Relaxed structures from a DFT study of B on Al's site next to Mg on Al's site in AlN (P63mc)

They can include metastable forms, forms that only their symmetry keeps from distorting, and reference structures, such as a clean host or a free molecule. Many lattices were held, and may come from another functional. Learned potentials proposed many of the starting structures, and made any amorphous part.

A supercell with the defect (34 Al, 1 B, 1 Mg and 36 N atoms, charge +1, net moment 2 μB), relaxed in r2SCAN:
72
Lattice="-7.7678 -2.6908 -4.9789 7.7678 2.6908 -4.9789 4.6607 -8.0725 4.9789" pbc="T T T"
N -1.564 -0.909 -8.051
N 1.581 -0.874 -8.048
Al 0.02 -1.765 -7.464
N 4.648 -4.496 -5.578
N 1.604 -4.446 -5.56
N -3.109 -1.816 -5.61
N 0.015 -1.775 -5.565
N -1.536 -4.487 -5.45
N 3.235 -1.625 -5.495
N 4.583 0.697 -5.492
Al 1.567 -6.265 -4.976
Al 4.629 -6.302 -4.977
Al -3.137 -3.572 -4.98
Al 0.055 -3.559 -4.992
Al 3.161 -3.532 -4.96
Al -1.569 -0.908 -4.974
Al 1.523 -0.845 -4.961
Al 6.185 1.731 -4.955
B 4.188 -0.626 -4.808
N 4.449 -0.78 -3.364
N -1.553 -6.286 -3.097
N 1.552 -6.271 -3.079
N 4.633 -6.301 -3.08
N 7.79 -6.303 -3.069
N -4.639 -6.235 -3.057
N 6.199 -3.726 -3.087
N -3.079 -3.604 -3.091
N 0.01 -3.582 -3.09
N 3.112 -3.572 -3.078
N -1.595 -0.919 -3.058
N 1.501 -0.879 -3.076
N 7.872 -0.819 -3.087
Mg 6.14 -1.757 -2.701
Al -3.112 -7.176 -2.493
Al 0.003 -7.163 -2.49
Al 3.091 -7.187 -2.483
Al 6.206 -7.156 -2.493
Al -1.532 -4.499 -2.538
Al 1.566 -4.483 -2.495
Al 4.642 -4.514 -2.479
Al 7.779 -4.499 -2.492
Al -4.632 -4.445 -2.462
Al -3.123 -1.844 -2.458
Al -0.028 -1.79 -2.486
Al 3.052 -1.781 -2.531
Al 9.345 -1.775 -2.48
Al 4.626 0.929 -2.532
N -1.564 -9.858 -0.581
N 0.02 -7.195 -0.595
N 3.093 -7.19 -0.58
N 6.188 -7.149 -0.59
N -1.324 -4.627 -0.641
N 1.588 -4.481 -0.596
N 4.651 -4.49 -0.581
N 7.793 -4.496 -0.593
N 10.844 -4.539 -0.584
N -0.01 -1.788 -0.592
N 3.112 -1.775 -0.627
Al 0.004 -8.988 0.004
Al -1.555 -6.379 0.03
Al 1.555 -6.273 0.011
Al 4.63 -6.278 0.011
Al 7.725 -6.268 0.015
Al 0.077 -3.55 0.028
Al 3.125 -3.563 0.01
Al 6.223 -3.638 -0.02
Al 1.55 -0.884 0.002
N 1.551 -6.263 1.908
N 4.634 -6.279 1.909
N 7.732 -6.249 1.9
Al 3.085 -7.188 2.496
Al 6.188 -7.16 2.502

A supercell with the defect (34 Al, 1 B, 1 Mg and 36 N atoms, charge +1, net moment 2 μB), relaxed in HSE06:
72
Lattice="-7.7678 -2.6908 -4.9789 7.7678 2.6908 -4.9789 4.6607 -8.0725 4.9789" pbc="T T T"
N -1.565 -0.91 -8.051
N 1.582 -0.874 -8.047
Al 0.02 -1.769 -7.468
N 4.65 -4.497 -5.578
N 1.608 -4.445 -5.561
N -3.109 -1.818 -5.612
N 0.015 -1.773 -5.565
N 3.236 -1.621 -5.493
N 4.581 0.693 -5.49
N -1.535 -4.488 -5.403
Al 1.569 -6.265 -4.977
Al 4.628 -6.303 -4.977
Al -3.157 -3.562 -4.968
Al 0.076 -3.548 -4.982
Al 3.164 -3.531 -4.96
Al -1.569 -0.908 -4.974
Al 1.522 -0.841 -4.962
Al 6.184 1.73 -4.954
B 4.178 -0.62 -4.81
N 4.438 -0.773 -3.368
N -1.551 -6.286 -3.097
N 1.553 -6.27 -3.08
N 4.632 -6.301 -3.08
N 7.79 -6.304 -3.069
N -4.637 -6.234 -3.056
N 6.2 -3.719 -3.085
N -3.076 -3.606 -3.088
N 0.012 -3.582 -3.09
N 3.113 -3.571 -3.079
N -1.597 -0.92 -3.057
N 1.497 -0.878 -3.076
N 7.865 -0.823 -3.084
Mg 6.135 -1.754 -2.772
Al -3.112 -7.176 -2.493
Al 0.005 -7.162 -2.489
Al 3.092 -7.188 -2.484
Al 6.205 -7.156 -2.494
Al -1.529 -4.5 -2.533
Al 1.569 -4.483 -2.494
Al 4.645 -4.514 -2.483
Al 7.777 -4.497 -2.496
Al -4.632 -4.444 -2.46
Al -3.125 -1.844 -2.455
Al -0.03 -1.789 -2.485
Al 3.048 -1.78 -2.533
Al 9.343 -1.772 -2.485
Al 4.622 0.931 -2.534
N -1.563 -9.858 -0.581
N 0.023 -7.197 -0.595
N 3.093 -7.192 -0.581
N 6.188 -7.146 -0.591
N -1.314 -4.632 -0.635
N 1.592 -4.482 -0.596
N 4.651 -4.491 -0.583
N 7.796 -4.497 -0.595
N 10.844 -4.541 -0.584
N -0.011 -1.788 -0.591
N 3.11 -1.775 -0.628
Al 0.004 -8.986 0.003
Al -1.55 -6.393 0.033
Al 1.556 -6.274 0.01
Al 4.628 -6.28 0.01
Al 7.726 -6.269 0.014
Al 6.224 -3.662 -0.012
Al 3.126 -3.565 0.011
Al 0.091 -3.547 0.033
Al 1.547 -0.882 0.003
N 1.551 -6.262 1.907
N 4.633 -6.278 1.909
N 7.73 -6.247 1.899
Al 3.084 -7.188 2.495
Al 6.187 -7.159 2.502

A supercell with the defect (34 Al, 1 B, 1 Mg and 36 N atoms, charge +1, net moment 2 μB), relaxed in PBEsol:
72
Lattice="-7.7678 -2.6908 -4.9789 7.7678 2.6908 -4.9789 4.6607 -8.0725 4.9789" pbc="T T T"
N -1.561 -0.909 -8.052
N 1.582 -0.873 -8.048
Al 0.02 -1.762 -7.463
N 4.642 -4.499 -5.579
N 1.6 -4.444 -5.555
N -3.108 -1.815 -5.609
N 0.017 -1.776 -5.563
N -1.541 -4.484 -5.494
N 3.244 -1.627 -5.495
N 4.589 0.69 -5.493
Al 1.566 -6.262 -4.975
Al 4.627 -6.302 -4.979
Al -3.114 -3.583 -4.985
Al 0.028 -3.572 -4.998
Al 3.157 -3.529 -4.962
Al -1.568 -0.909 -4.974
Al 1.53 -0.849 -4.963
Al 6.182 1.729 -4.959
B 4.21 -0.639 -4.82
N 4.462 -0.786 -3.371
N -1.556 -6.287 -3.089
N 1.551 -6.271 -3.078
N 4.632 -6.302 -3.079
N 7.791 -6.302 -3.067
N -4.641 -6.234 -3.057
N 6.2 -3.736 -3.094
N -3.084 -3.602 -3.091
N 0.007 -3.583 -3.086
N 3.112 -3.573 -3.077
N -1.594 -0.919 -3.058
N 1.508 -0.88 -3.075
N 7.882 -0.815 -3.097
Mg 6.149 -1.762 -2.656
Al -3.111 -7.18 -2.493
Al 0.001 -7.163 -2.492
Al 3.087 -7.187 -2.482
Al 6.206 -7.154 -2.492
Al -1.539 -4.496 -2.529
Al 1.562 -4.482 -2.498
Al 4.638 -4.514 -2.475
Al 7.781 -4.498 -2.487
Al -4.631 -4.443 -2.46
Al -3.12 -1.846 -2.456
Al -0.025 -1.79 -2.49
Al 3.061 -1.782 -2.528
Al 9.345 -1.778 -2.475
Al 4.631 0.922 -2.53
N -1.564 -9.857 -0.579
N 0.02 -7.193 -0.595
N 3.093 -7.189 -0.579
N 6.191 -7.15 -0.59
N -1.357 -4.611 -0.631
N 1.587 -4.481 -0.597
N 4.649 -4.488 -0.577
N 7.792 -4.494 -0.589
N 10.841 -4.541 -0.583
N -0.009 -1.783 -0.595
N 3.114 -1.772 -0.626
Al 0.005 -8.989 0.005
Al -1.563 -6.366 0.022
Al 1.553 -6.271 0.011
Al 4.633 -6.277 0.013
Al 7.729 -6.271 0.015
Al 0.06 -3.554 0.017
Al 3.122 -3.557 0.01
Al 6.22 -3.608 -0.024
Al 1.553 -0.886 0.001
N 1.552 -6.262 1.909
N 4.635 -6.283 1.911
N 7.736 -6.254 1.902
Al 3.087 -7.19 2.496
Al 6.191 -7.163 2.503

A supercell with the defect (34 Al, 1 B, 1 Mg and 36 N atoms, charge +1, net moment 2 μB), relaxed in RPBE:
72
Lattice="-7.7678 -2.6908 -4.9789 7.7678 2.6908 -4.9789 4.6607 -8.0725 4.9789" pbc="T T T"
N -1.561 -0.909 -8.051
N 1.583 -0.873 -8.047
Al 0.022 -1.761 -7.463
N 4.642 -4.498 -5.579
N 1.601 -4.444 -5.555
N -3.108 -1.816 -5.61
N 0.017 -1.776 -5.563
N -1.538 -4.486 -5.491
N 3.245 -1.629 -5.497
N 4.592 0.691 -5.494
Al 1.566 -6.262 -4.975
Al 4.627 -6.302 -4.979
Al -3.118 -3.581 -4.986
Al 0.033 -3.57 -4.998
Al 3.157 -3.529 -4.962
Al -1.568 -0.909 -4.974
Al 1.531 -0.849 -4.963
Al 6.182 1.73 -4.958
B 4.207 -0.637 -4.817
N 4.463 -0.787 -3.368
N -1.556 -6.286 -3.091
N 1.551 -6.271 -3.077
N 4.632 -6.303 -3.08
N 7.792 -6.301 -3.067
N -4.641 -6.234 -3.057
N 6.199 -3.733 -3.09
N -3.083 -3.603 -3.092
N 0.007 -3.583 -3.086
N 3.112 -3.573 -3.077
N -1.594 -0.918 -3.058
N 1.507 -0.88 -3.075
N 7.877 -0.816 -3.092
Mg 6.146 -1.761 -2.662
Al -3.112 -7.179 -2.494
Al 0.001 -7.162 -2.491
Al 3.088 -7.188 -2.482
Al 6.207 -7.154 -2.493
Al -1.539 -4.496 -2.53
Al 1.562 -4.481 -2.497
Al 4.637 -4.516 -2.476
Al 7.782 -4.498 -2.488
Al -4.631 -4.443 -2.461
Al -3.12 -1.845 -2.458
Al -0.025 -1.79 -2.489
Al 3.06 -1.781 -2.529
Al 9.345 -1.777 -2.476
Al 4.631 0.923 -2.53
N -1.564 -9.857 -0.579
N 0.019 -7.193 -0.594
N 3.093 -7.189 -0.579
N 6.191 -7.149 -0.591
N -1.358 -4.61 -0.63
N 1.585 -4.481 -0.596
N 4.649 -4.488 -0.577
N 7.793 -4.495 -0.589
N 10.841 -4.541 -0.583
N -0.009 -1.784 -0.594
N 3.114 -1.773 -0.627
Al 0.005 -8.989 0.004
Al -1.564 -6.368 0.025
Al 1.553 -6.271 0.012
Al 4.633 -6.277 0.012
Al 7.73 -6.271 0.014
Al 0.061 -3.552 0.021
Al 3.121 -3.558 0.01
Al 6.221 -3.615 -0.025
Al 1.553 -0.886 0.001
N 1.552 -6.261 1.91
N 4.635 -6.282 1.911
N 7.736 -6.253 1.902
Al 3.086 -7.189 2.496
Al 6.191 -7.162 2.502
